Simulation summary

Compound, Symmetry, Case, Theory, Remark, E_surf [J/m^2]
AgW2(001) surface, "Fmmm, #69", thickness t = 6.9 Å, WC, doubtful: it includes the strain energy of another functional's geometry, 4.0
Ni2SrAs2(101) surface, "I4/mmm, #139", thickness t = 11.6 Å, GGA-PBE, -, 0.7